DFT results

When a sheet of HfNbSe4 (on the lattice of HfVSe4) is calculated with DFT (PBEsol), the mean distance to the nearest neighbour is 2.602 Å, the height between the outermost atoms is 3.308 Å and the mean distance from the Nb site to its 6 nearest neighbours is 2.596 Å.

We ran DFT (r2SCAN) on hexagonal YLuRu6C4 (P6/mmm, no. 191) (+2.25% biaxial strain in the (0001) plane, other dimensions held) and found that its mean distance to the nearest neighbour is 2.286 Å, its shortest distance from Ru to its first shell of neighbours is 2.159 Å and its longest distance from Ru to its first shell of neighbours is 2.176 Å.

We ran DFT (PBEsol) on orthorhombic lead scandium niobate (Pmm2, no. 25) (on the lattice of Ca2ScNbO6) and found that its mean distance to the nearest neighbour is 2.024 Å and its mean distance from the Pb site to its 6 nearest neighbours is 2.592 Å.

We ran DFT (r2SCAN) on orthorhombic TaReS2Te2 (Imm2, no. 44) (+3% biaxial strain in the (010) plane, other dimensions held) and found that its mean distance to the nearest neighbour is 2.529 Å, its shortest distance from Ta to its first shell of neighbours is 2.365 Å and its longest distance from Ta to its first shell of neighbours is 2.405 Å.